At the HSE06 level, the As_N–Fe_Ga pair in wurtzite gallium(III) nitride (charge +1, spin 2, about C3v symmetry, nucleus: Ga with 4 N at 1.92 to 1.98 Å, 2.85 Å from the atom with the most spin, mean of 3 alike) (remark: may be spin-contaminated; the isotropic part lacks core polarization) shows a principal ⁶⁹Ga hyperfine value (smallest in size) of 4.94 MHz, a principal ⁶⁹Ga hyperfine value (middle in size) of 5.52 MHz and a principal ⁶⁹Ga hyperfine value (largest in size) of 7.53 MHz.